First-principles data

* In2S2Se (space group Imm2): LDA formation energy -0.57 eV/atom